Calculated properties

HSE06 run on hexagonal GaN, B–Zn defect pair (B_Ga–Zn_Ga), charge 0, spin 1/2, about C1 symmetry, nucleus: N with 3 Ga at 1.93 to 1.94 Å, with the most spin finished: N_p↑ − N_p↓ in the atom's PAW sphere = 0.530 electrons
HSE06 run on o-HfO2 [Pca21], F–N defect pair (F_O–N_O), charge +1, spin 1/2, on the O site with 3 Hf at a mean 2.10 Å and the O site with 3 Hf at a mean 2.10 Å, about C1 symmetry, nucleus: N with 3 Hf at 2.10 to 2.20 Å, part of the defect and with the most spin (remark: the electron may be partly the host's own) finished: N_p↑ − N_p↓ in the atom's PAW sphere = 0.525 electrons